Calculated properties

crystal & space group & system & functional & result \\
\hline
CsScFe$_2$F$_{10}$ & Pmma & - & PBE+U & formation energy per atom -3.16 eV per atom \\
Co$_4$PtPd$_2$Ni$_3$ & P4mm & under 15 GPa pressure & PET-OMat-S (machine-learned potential) & cell volume per atom 11.4 Å³ per atom \\
Sr3In2O6 & I4/mmm & +1.5% biaxial strain in the (001) plane, other dimensions held & DFT-PBEsol & direction-averaged hole mass m$_h$ (harmonic mean) 0.900 m₀; E(ε) − E(0) 5.395 meV per atom; mean in-plane stress σ$_∥$ (positive = tensile) 3.844 GPa \\
NbMoCu$_3$Al$_3$ & Pmm2 & +1.2% [001] uniaxial strain & DFT-r2SCAN & distance from aluminum to the furthest atom in its first coordination sphere 3.039 Å; avg. transverse strain ε$_T$ -0.392 % \\
Pb$_5$SnZnSe$_7$ & R3m & +2% [0001] uniaxial strain & BEEF-vdW & calculated E$_{gap}$ 0.55 eV \\
Al$_7$Sb$_5$As$_2$ & R3m & under 4.5 GPa pressure & MACE-MPA-0 (machine-learned potential) & cell volume per atom 26.2 Å³ per atom \\
BaAl$_2$ZrO$_6$ & R32 & - & DFT-PBEsol & cell volume per atom 10.7 Å³ per atom \\
W$_2$SO$_5$ & P4mm & +3.6% shear deformation between [001] and [110] & DFT-HSE06 & calculated smallest direct gap 1.807 eV; E(ε) − E(0) 0.464 meV per atom; τ 0.215 GPa \\